| compound | symmetry | system | functional | percentage ratio of third-order to harmonic forces under classical thermal sampling | % of heat-carrying phonon scattering from 4ph processes | wave-like tunneling share of κ_L in percent |
|---|---|---|---|---|---|---|
| CuSnF6 | C2/c | at 300 K | DFT (r2SCAN) | 20 | 10 | 15 |
| Ba2ScAlS5 | Cmc21 | at T = 300 K | r2SCAN+rVV10 | 19 | 7 | 4 |
| CsGdS2 | P63/mmc | at T = 600 K | r2SCAN+rVV10 | 28 | 16 | 5 |
| zircon-type terbium(III) arsenate | - | at T = 600 K | DFT (r2SCAN) | 20 | 10 | 8 |
| MgFe3Cr8O16 | P-4m2 | at T = 600 K | r2SCAN+U | 21 | 12 | 9 |
| Ca4Hf4O11 | Pm | at 300 K | DFT (r2SCAN) | 15 | 12 | 16 |
| Sr2ZrSnO6 | P21/c | at T = 600 K | DFT (r2SCAN) | 20 | 15 | 28 |
| CrUO4 (chromium uranate) | Pbcn | at T = 300 K | r2SCAN+U | 14 | 2 | 2 |